At the MACE-MPA-0 (machine-learned potential) level, rhombohedral MgIrZn₂O₆ (R3) (remark: without LO-TO splitting) shows a highest zone-center phonon frequency of 644 cm-1.
According to GGA-PBEsol, cubic SrCu₃Si₄O₁₂ (Im3̄) (remark: without LO-TO splitting) has a highest zone-center phonon frequency of 737 cm-1.
According to PBEsol+U+SOC, ScPdAs2 (P4/nmm) has a density of states within about 0.2 eV of the Fermi level of 0.678 states/eV per atom.
According to GGA-PBEsol, monoclinic La₃Ni₄Ga₂ (C2/m) ((100) plane strained biaxially by -0.8%) has a calculated band gap of 0.00 eV.